tetragonal V$_{3}$Ru$_{2}$ (space group P4/mmm) was studied in r²SCAN, where its nearest neighbours (V–V) equals 2.55 Å and its nearest neighbours (V–Ru) equals 2.58 Å.

monoclinic SrP$_{5}$ (space group P2$_{1}$/m) was studied in r²SCAN, where its nearest neighbours (P–P) equals 2.13 Å and its nearest neighbours (Sr–P) equals 3.05 Å.

triclinic C$_{18}$H$_{17}$N$_{3}$ (space group P$\bar{1}$) was studied in r2SCAN+rVV10, where its volume equals 9 Å³/atom.

rhombohedral Sc$_{4}$Pt$_{2}$AgAu (space group R$\bar{3}$m) was studied in r²SCAN, where its elastic constant (C11) equals 182 GPa, its elastic constant (C12) equals 102 GPa, its elastic constant (C13) equals 97.4 GPa, its elastic constant (C33) equals 174 GPa, its elastic constant (C44) equals 32.7 GPa and its elastic constant (C14) equals -4.8 GPa.